Computed values

At the r2SCAN+U level, BaMnF4 (Cmc21) shows a magnetization M of 0.00 μ_B/atom.

According to r²SCAN, the (111) surface of VMo5B4 (P4/m) has a surface energy σ of 3.25 J/m^2.